Simulation summary

chromium(II) fluoride (CrF2) (P21/c, #14) by SCAN (remark: in its own antiferromagnetic order) → net spin moment 0.00 Bohr magnetons per atom
TlCr5Se8 (C2/m, #12) by vdW-DF3-opt2 → net spin moment 0.21 Bohr magnetons per atom